According to r2SCAN, the (122) surface of Mn3Os13 in Amm2 has a surface energy of 3.02 J/m².